Simulation summary

| crystal | system | theory | remark | O 1s binding energy (referenced to the vacuum level of the adsorbate-free surface, calibrated to one measured line) [eV] | ΔBE(O 1s) vs. the substrate peak [eV] |
|---|---|---|---|---|---|
| CH3-terminated amorphous SiO2 (4.1 Si-CH3 nm⁻²) | O atom (in C12H28HfO4; bonded to C and Hf, and to Si of the surface) of reacted Hf(OiPr)4 (split into C9H21HfO3 (on O) and C3H7O (on Si)), areal coverage of 0.34 per square nanometer | PBEsol ΔSCF on r²SCAN+rVV10 geometries | its lab check passed, but had no case like this; one small patch, and a learned potential made the glass; other products may be lower | 537.63 | 0.33 |